DFT results

formula; space group; system; method; theoretical smallest direct gap [eV]; experiment
ordered BaCaSi0.5Ge0.5O4; No. 6; -; HSE06; 5.781; -
CaZnPb2As4; I-4; -; HSE06; 0.206; -
PtN2; Pa-3; +1.5% uniaxial strain along [001]; r2SCAN+rVV10; 1.697; -
Rb4AuBr3; No. 65; -; r2SCAN0; 4.891; -
AlP; P42/mnm; -; SCAN+rVV10; 2.156; AlP (F-43m): smallest direct gap 3.6 eV (298 K)
KCs2F3; I4/mmm; -; HSE06; 4.650; -
Nb4Rh4Ga2BiSb; No. 82; -; TASK; 0.727; -
Fr5HF4; No. 87; -; HSE06; 4.452; -